Simulation summary

When an O atom (bonded to 1 Ga and 3 Zn; 2.74 Å from the defect) at an O vacancy holding one H (charge +1; as H on metal; the missing O was bonded to 2 In and 2 Zn; nearest metals Zn at 1.9 Å, In at 2.0 Å, In at 2.4 Å, Zn at 2.5 Å and Zn at 3.8 Å) in InGaZnO4 (amorphous) is calculated with r2SCAN meta-GGA (remark: such values missed their lab check; a learned potential made the glass; the sign means little, as η is near 1), the ¹⁷O quadrupolar coupling constant C_Q is 3.63 MHz and the asymmetry parameter of the nuclear quadrupole interaction is 0.96.